Computed values

- Ti4InC3 in P63/mmc, spin-orbit: if heavy: r2SCAN electrical resistivity of a square nanowire 8 nm wide at 300 K (r2SCAN, with any SOC correction) 28.7 μΩ·cm
- (10-13) hexagonal SnCu2Mg surface in P63/mmc, #194: r2SCAN γ_surf 0.81 J/m²
- Ca4NiO5 in C2/m: r2SCAN bulk modulus B 125 GPa
- monoclinic GeW2O6 in C2/c, #15: r2SCAN+U modulus of rigidity 76 GPa, elastic modulus (E) 189 GPa